Calculated properties

| compound | space group | system | method | result |
|---|---|---|---|---|
| NiRu₂Ti | I4̄m2, No. 119 | - | r2SCAN | crystal density 9.682 g/cm³; average distance from each atom to its closest neighbor 2.654 angstrom; a-axis lattice constant 3.759 angstrom; unit-cell edge length c 7.496 angstrom; Ru-site bond length averaged over the 12 nearest neighbours 2.655 angstrom |
| AlCu₄La₅ | P4/mmm, No. 123 | - | r2SCAN | crystal density 6.501 g/cm³; average distance from each atom to its closest neighbor 3.169 angstrom; a-axis lattice constant 3.663 angstrom; unit-cell edge length c 18.58 angstrom; average distance from the La site to its first coordination shell 3.282 angstrom |
| FeRu₃Si₅W | P4mm, No. 99 | - | r2SCAN | crystal density 9.244 g/cm³; average distance from each atom to its closest neighbor 2.500 angstrom; a-axis lattice constant 2.891 angstrom; unit-cell edge length c 14.69 angstrom; Fe-site bond length averaged over the 14 nearest neighbours 2.617 angstrom |
| CuMnZr₂ | Immm, No. 71 | - | r2SCAN | crystal density 7.518 g/cm³; average distance from each atom to its closest neighbor 2.760 angstrom; a-axis lattice constant 6.400 angstrom; lattice parameter b 6.447 angstrom; unit-cell edge length c 12.89 angstrom |
| AlNiTi₆ | Pm3̄, No. 200 | -0.5% biaxial strain in the (001) plane | r2SCAN | crystal density 4.956 g/cm³; average distance from each atom to its closest neighbor 2.505 angstrom; minimum distance from Al to its nearest neighbors 2.807 angstrom; longest center-to-vertex distance in the Al coordination polyhedron 2.826 angstrom; out-of-plane strain ε_⊥ for the (001) orientation 0.440 % |
| C₁₆H₂₂Br₆F₂N₂Pb | P1̄, No. 2 | - | HSE06+D3 | crystal density 2.558 g/cm³; average distance from each atom to its closest neighbor 1.332 angstrom; a-axis lattice constant 7.348 angstrom; lattice parameter b 8.190 angstrom; unit-cell edge length c 11.15 angstrom; Pb-site bond length averaged over the 6 nearest neighbours 2.705 angstrom |
| Co2Au5Si | Pbam | - | r2SCAN | crystal density 14.77 g/cm³; average distance from each atom to its closest neighbor 2.530 angstrom; a-axis lattice constant 5.034 angstrom; lattice parameter b 12.69 angstrom; unit-cell edge length c 3.980 angstrom; Co-site bond length averaged over the 12 nearest neighbours 2.768 angstrom |
| BiInSb₂Te₆ | C2, No. 5 | C2 order with 54% unlike pairs | PBEsol | crystal density 7.121 g/cm³; average distance from each atom to its closest neighbor 3.080 angstrom; a-axis lattice constant 7.823 angstrom; lattice parameter b 22.51 angstrom; unit-cell edge length c 7.500 angstrom; ∠(a, c) of the conventional cell 109.7 deg |